Calculated properties

Crystal	Space group	Case	Method	Remark	Result
bare Cu(111) surface	-	ordered monolayer of the thiol C6H6S (R-SH → RS* + ½ H2, R = phenyl), 5.21 molecules per nm², 2 per cell	rev-vdW-DF2	not checked against measurements; without the metal adatoms that real thiolates bind	reaction energy per molecule (from the uncoated surface and the gas, negative if favourable) -1.12 eV; reaction energy per area (from the uncoated surface and the gas, negative if favourable) -5.8 eV/nm²
2H-WS2	-	Cr in an interstitial position (Cr(i))	DD-RSH-CAM	a lower state may be missing; this method missed its lab check	highest stable charge 2 e; lowest stable charge 0.00 e
α-cristobalite SiO2(101) with a single-silanol density of 4.9 nm⁻²	-	band of the torsion of OH bonded to Hf (one mode per cell) at the reacting site after the step Hf-O-H* + SiH3(NiPr2) → Hf-O-SiH3* + HNiPr2 (earlier: HfCl4 binds at O-H and loses Cl as HCl, then H2O replaces the grafted group's Cl with OH, releasing HCl (three times)), 1.6 nm² cell	GGA-PBEsol	such values missed their lab check in r2SCAN+rVV10; the product may have lower forms; less sure, as it couples to atoms that were held	harmonic wavenumber 415 cm-1
indium and niobium co-doped o-HfO2 (Pbcn), dopant contents 3.12% In and 3.12% Nb of cation sites	-	stress-free, one quasi-random Hf30InNbO64 cell	r²SCAN	not checked against measurements	energy relative to the polar Pca21 phase 12.0 meV per formula unit
the aqueous cleavage of the Si-O bond of Si(OSiH3)2(SiH3)-OSiH3 (a cluster model of silicon's native oxide) by acid hydrolysis with H3O⁺	-	3 further explicit waters, etchant at 1 mol/L, associative path	ωB97M-V/C-PCM//B3LYP-D4	this method missed its lab check; the change with temperature is unreliable; probably too high, as the hydronium must stay beside the bond	log10 of the Eyring rate per bond in s⁻¹ (80 °C, 1 mol/L of etchant) -3.2; log10 of the Eyring rate per bond in s⁻¹ (160 °C, 1 mol/L of etchant) -2.2
amorphous In-Ga-Zn oxide (In:Ga:Zn = 2:2:1)	-	In atom (with a share of the trapped electrons; neighbours O at 2.15, 2.18, 2.27, 2.31 and 2.39 Å; nearest metal In at 2.83 Å; 2.74 Å from the defect) at interstitial H (charge -1; as a hydroxyl; nearest metals Ga at 2.4 Å, In at 2.6 Å, In at 2.7 Å, In at 3.2 Å and In at 3.2 Å)	HSE06 ΔSCF on r2SCAN geometries	not checked against measurements; a learned potential made the glass; metals trap two of the electrons, and in HSE06 such forms are almost never as stable as charge +1; includes a lasting rearrangement of the glass; without the cell's charged background, about 0.2 eV higher per unit of positive charge	core-level In 3d binding-energy shift (relative to its element's mean in the defect-free film) -0.46 eV
wurtzite AlN	P63mc	interstitial C, charge -2, no free-carrier scattering, 1e20 defects/cm³, 300 K, relaxation-time approximation	r2SCAN + T-matrix and Boltzmann transport	this method missed its lab check on dopants that give free carriers; the defect's scattering is probably a little low	phonon frequency (below which 50% of the heat is carried) 3.1 THz; phonon mean free path (below which 50% of the heat is carried) 530 nm
bare Mo(110)	-	MoCl5 adsorbed on a full inhibitor layer of ethanol (bound by EtOH → C2H5O* + ½ H2; 5.9 per nm²), 1.54 nm² cell, gas at 10 Pa	transition-state theory on r2SCAN+rVV10	not checked against measurements; the adsorbed precursor is ionized, so this holds only at about one per cell; with estimated vibrations	log10 of the equilibrium fractional coverage by the intact molecule, ignoring reactions (400 °C) 0.0
scandium-doped ZrO2, monoclinic P21/c polymorph, 6.25% cation-site substitution, 1.56% of O sites vacant as compensation	-	clamped to the polar phase's (001) plane at +3% biaxial strain, in its own lowest orientation, one quasi-random Zr30Sc2O63 cell	HSE06 on r2SCAN+rVV10 geometries	not checked against measurements	computed band gap (counting any defect levels) 5.0 eV
P42/nmc-phase ZrO2 whose cation sites are 6.25% Gd and whose O sites are 1.56% vacant, the vacancies compensating the dopant	-	clamped to the polar phase's (001) plane at -2% biaxial strain, in its own lowest orientation, one quasi-random Zr30Gd2O63 cell	GGA-PBEsol	not checked against measurements; 4f levels left out	computed band gap (counting any defect levels) 3.9 eV
an adlayer of atomic Ni on Si-terminated NiSi2(111)	-	1.15 nm² cell	rev-vdW-DF2	the surface itself rearranges; may be far too high, as forms that rebuild the surface were set aside	work function (23.4 per nm²) 4.83 eV; mean Bader charge per adsorbate (23.4 per nm²) -0.23 e
oxygen interstitial near the heterointerface of an amorphous Al2O3 film on amorphous InGaZn4O7	-	0.6 Å into the amorphous InGaZn4O7 from interface 2, bonded to 1 In + 1 O + 1 Zn at charge 0, bonded to 1 Al + 2 In + 1 Zn at charge -2, Fermi level at the VBM of amorphous InGaZn4O7, against O2 molecules	r²SCAN	one site in one model; not converged with the cell's size; not checked against measurements	formation energy (charge -1) 1.23 eV; formation energy (charge -2) 1.83 eV
O(2×2)/Ru(0001) surface with hcp-site O at 1/4 ML coverage	-	surface Ru atom (bonded to O and 9 Ru, and to Sn of the adsorbate; 1.1 Å below the adsorbate-free surface's top heavy atom; one of 2 alike) beside reacted Sn(NMe2)4 (split into C6H18N3Sn (on Ru) and C2H6N (on Ru)), coverage 0.99 per nm²	PBEsol ΔSCF on r2SCAN+rVV10 geometries	its lab check passed, but had no case like this; other products may be lower	core-level Ru 3d5/2 binding energy (from the Fermi level, calibrated to one measured line) 279.95 eV; core-level Ru 3d5/2 binding-energy shift (relative to the substrate's own line) -0.04 eV
the aqueous cleavage of the Zn-O bond of Zn(OH)(H2O)2-OGa(OH)2(H2O) (a cluster model of an oxide of In, Ga, Zn or Sn, such as IGZO or ITO) by water	-	3 further explicit waters, in pure water, hydrolysis	ωB97M-V/SMD//B3LYP-D4	this method missed its lab check; the metal has fewer neighbors than in many solids, so may react far more easily than its film; the metal may hold too few waters; ωB97M-V's barriers on metals are below measured ones; forms with a further bridge, which can be much lower, were left out	Gibbs energy barrier at 25 °C (largest rise from the reactants or any minimum reached first) 29.4 kJ/mol; log10 of the Eyring rate per bond in s⁻¹ (25 °C, in pure water) 7.6
an adlayer of OH on Hf/N-terminated HfN(100)	-	1.03 nm² cell	rev-vdW-DF2	the program warned about an electronic state	work function (1.0 per nm²) 2.94 eV; mean Bader charge per adsorbate (1.0 per nm²) -0.68 e; work function (3.9 per nm²) 3.81 eV; mean Bader charge per adsorbate (3.9 per nm²) -0.64 e; work function (5.8 per nm²) 4.03 eV; mean Bader charge per adsorbate (5.8 per nm²) -0.63 e
PF* dissociation to F* and P* on the Al/Co-terminated CoAl(110) surface	-	-	RPBE//rev-vdW-DF2	not checked against measurements	reaction energy (each species adsorbed separately) -0.32 eV